Computed values

α-cristobalite SiO2(101) with 4.9 single silanols per nm², band of the Si-O stretch of OH bonded to Si (mixed with the motion of the slab's own bonds; bend of OH bonded to Si; 7 modes per cell) at the reacting site after the step O-H* + RuCpEt(CO)2 → O-Ru(C5H5)(CO)2* + C2H6, 1.6 nm² cell by r²SCAN+rVV10 (remark: the product may have lower forms) => average interatomic distance in the bonds that stretch 1.629 Å, Cartesian IFC between the bonded atoms in the bond direction 26.4 eV/Å², relative contribution of the named vibration to the band 61 %
uncovered (111) face of rhodium, band of the antisymmetric Rh-Si stretch of SiH bonded to Cl and two Rh (one mode per cell) at the reacting site before the step SiH2Cl* → SiH2* + Cl* (earlier: SiH2Cl2 dissociates at its bond to Cl), cell covering 1.0 square nanometres by r²SCAN+rVV10 => average interatomic distance in the bonds that stretch 2.272 Å, Cartesian IFC between the bonded atoms in the bond direction 9.2 eV/Å², relative contribution of the named vibration to the band 59 %
AlN(10-10) fully covered with Al–NH2 and N–H groups (one adsorbate per top-layer Al or N), band of the symmetric Si-C stretch of CH3 bonded to Si (mixed with the Al-N stretch of NH bonded to Al and Si; Si-N stretch of NH bonded to Al and Si; the lower in wavenumber of 2 such; one mode per cell) at the reacting site after the step N-H* + SiMe3(NMe2) → N-SiMe3* + HNMe2, cell covering 0.9 square nanometres by DFT-PBEsol (remark: the product may have lower forms) => average interatomic distance in the bonds that stretch 1.884 Å
Si(100)-(2×1) with coadsorbed NH2 and H (one pair per dimer, all NH2 along one edge of the dimer row), band of the Si-H stretch of SiH bonded to three Si (one mode per cell) at the reacting site before the step N-H* + Hf(NEtMe)4 → N-Hf(NEtMe)3* + HNEtMe, cell covering 1.2 square nanometres by r²SCAN+rVV10 => average interatomic distance in the bonds that stretch 1.498 Å, Cartesian IFC between the bonded atoms in the bond direction 15.5 eV/Å²
uncovered (111) face of platinum, band of the antisymmetric Mo-Cl stretch of Cl bonded to Mo (one mode per cell) at the reacting site after the step MoO2Cl2 → MoOCl2* + O*, cell covering 1.1 square nanometres by r²SCAN+rVV10 (remark: the product may have lower forms) => average interatomic distance in the bonds that stretch 2.275 Å, Cartesian IFC between the bonded atoms in the bond direction 11.7 eV/Å²
(10-10) face of beta-Si3N4 carrying 4.5 NH2 sites and 4.5 NH sites per nm², band of the antisymmetric C-H stretch of CH3 bonded to N (the 3rd highest in wavenumber of 3 such; one mode per cell) at the reacting site after the step N-H* + Hf(NMe2)4 → N-Hf(NMe2)3* + HNMe2, cell covering 1.3 square nanometres by DFT-PBEsol (remark: the product may have lower forms) => average interatomic distance in the bonds that stretch 1.118 Å
clean InAs(110), band of the symmetric Si-C stretch of CH3 bonded to Si (one mode per cell) at the reacting site after the step SiMe3(NMe2) → SiMe3* + NMe2*, cell covering 1.6 square nanometres by DFT-PBEsol (remark: the product may have lower forms) => average interatomic distance in the bonds that stretch 1.872 Å
amorphous InGaZnO4 with 6.9 OH per nm², band of the symmetric C-H stretch of CH3 bonded to Al (one mode per cell) at the reacting site before the step O-AlMe(OiPr)* + H2O → O-Al(OH)(OiPr)* + CH4 (earlier: AlMe2(OiPr) monomer binds at O-H and loses Me as CH4), 1.2 nm² cell by DFT-PBEsol (remark: one small patch, and a learned potential made the glass) => average interatomic distance in the bonds that stretch 1.104 Å
uncovered (111) face of iridium, band of the Ir-H stretch of IrH bonded to 9 Ir and Si (one mode per cell) at the reacting site before the step SiH2Cl* → SiH2* + Cl* (earlier: SiH2Cl2 dissociates at its bond to Cl), cell covering 1.0 square nanometres by rev-vdW-DF2 (remark: one H had left the Si atom beforehand, which the equation doesn't show) => average interatomic distance in the bonds that stretch 1.612 Å
Ru(0001), with a quarter layer of O in hcp hollows (2×2), band of the antisymmetric N-C stretch of CH3 bonded to N (the higher in wavenumber of 2 such; 2 modes per cell) at the reacting site after the step Ti(NMe2)4 → Ti(NMe2)3* + NMe2*, 1.0 nm² cell by r²SCAN+rVV10 (remark: the product may have lower forms) => average interatomic distance in the bonds that stretch 1.446 Å, Cartesian IFC between the bonded atoms in the bond direction 19.7 eV/Å²
uncovered (110) face of molybdenum, band of the C-H stretch of CH3 bonded to C (the higher in wavenumber of 2 such; one mode per cell) at the reacting site after the step ZnEt2 → ZnEt* + Et*, cell covering 1.1 square nanometres by DFT-PBEsol (remark: the product may have lower forms) => average interatomic distance in the bonds that stretch 1.101 Å
Ge(100)-(2×1) with coadsorbed OH and H (one pair per dimer, all OH along one edge of the dimer row), band of the antisymmetric N-C stretch of CH3 bonded to N (3 modes per cell) at the reacting site after the step O-H* + Hf(NMe2)4 → O-Hf(NMe2)3* + HNMe2, cell covering 1.3 square nanometres by rev-vdW-DF2 (remark: the product may have lower forms) => average interatomic distance in the bonds that stretch 1.456 Å